Task: estimate the r2SCAN result for BaRuO4 [I41/a] (remark: not the ground state).
Answer: largest on-site spin moment 1.108 μ_B

Task: estimate the PBEsol+U result for trigonal BaMnPtO6 [P312, trigonal] (remark: doubtful: the moment doesn't fit the electron count, so bands are partly filled on this k-mesh).
Answer: largest on-site spin moment 2.885 μ_B

Task: estimate the HSE06+D3(BJ) result for Hg2MnTcF12 [C2/m].
Answer: largest on-site spin moment 2.907 μ_B

Q: What does r2SCAN give for Ir_Cu in delafossite copper indium oxide (site fraction 1/13) (remark: doubtful)?
A: The largest on-site spin moment is 1.165 μ_B.